First-principles data

- a-InGaZnO4 (cooling rate 3 K/ps), pristine, quenched model 5: LAK ΔSCF on r2SCAN geometries (remark: such values missed their lab check; a learned potential made the glass) change in the mean binding-energy difference O 1s less In 3d (relative to crystalline In2O3) 0.18 eV, change in the mean binding-energy difference O 1s less Ga 2p (relative to crystalline β-Ga2O3) -0.20 eV, change in the mean binding-energy difference O 1s less Zn 2p (relative to crystalline ZnO) -0.13 eV
- amorphous HfO2 surface bearing 6.7 OH groups per nm², HfCl4 adsorbed on a full inhibitor layer of butylamine (bound by BuNH2 + OH* → C4H10N* + H2O; 4.2 per nm²), less one molecule per cell,, slab cell with a surface area of 1.19 nm²: HSE06-D3(BJ)//r2SCAN+rVV10 (remark: not checked against measurements; includes a rearrangement of the surface; one patch of a glass that a learned potential made) molecular adsorption energy (negative if bound) -2.23 eV
- Al(OH) + F⁺ + 2e⁻ channel in the electron ionization of gas-phase AlF(OH): CCSD(T)//ωB97X-D3(BJ) (remark: not checked against measurements) thermochemical threshold energy at 0 K 21.95 eV
- gas-phase reaction Fe(chd)(CO)3 → Fe(CO)3 + chd, chd: 1,3-cyclohexadiene: a collision-limit estimate on CCSD(T)//PBE0-D3(BJ) (remark: not checked against measurements; a large T1 diagnostic) log10 of an upper bound on the high-pressure rate constant in s⁻¹ (200 °C) -14.1, log10 of an upper bound on the high-pressure rate constant in s⁻¹ (300 °C) -7.9, log10 of an upper bound on the high-pressure rate constant in s⁻¹ (400 °C) -3.5
- Ta single atom + V_S(top) in free-standing 1H-WS2 monolayer: RPBE on r2SCAN+rVV10 geometries (remark: not checked against measurements; from below, a trap on the path costs more to leave) barrier to pass through the sheet from where it lands (from above) 3.85 eV, barrier to pass through the sheet from where it lands (from below) 0.73 eV
- gas-phase reaction Zr(OiPr)4 + H2O → Zr(OH)(OiPr)3 + iPrOH: r2SCAN-D4//PBE0-D3(BJ) (remark: not checked against measurements; the saddle lies below the separated products; the reactants first form a complex; the barrier from the reactants' complex may be much higher) activation enthalpy at 298 K (one step, from separated reactants) -23.5 kJ/mol
- amorphous In-Ga-Zn-O (In:Ga:Zn = 5:1:3), Zn atom (bonded to 4 O; 3.88 Å from the defect) at interstitial H (charge +1; as a hydroxyl; nearest metals Zn at 2.2 Å, Ga at 2.5 Å, In at 2.7 Å, In at 2.7 Å and In at 2.7 Å): r²SCAN (remark: not checked against measurements; a learned potential made the glass; the structure isn't a minimum in HSE06; without the cell's charged background, about 0.2 eV higher per unit of positive charge; with the core hole its sign may differ) initial-state Zn 1s binding-energy shift (relative to its element's mean in the defect-free film) -0.10 eV, initial-state Zn 1s binding-energy shift (relative to the same atom without the defect) -0.02 eV
- gaseous N,N'-diisopropyl-N'',N''-dimethylguanidine (Hguan), C atom (bonded to 3 N), molecule in vacuo: RPBE ΔSCF on r2SCAN+rVV10 geometries core-level C 1s binding energy (from the vacuum level, calibrated to one measured line) 292.02 eV, core-level C 1s binding-energy shift (relative to C bonded to 4 H in gaseous CH4) 1.18 eV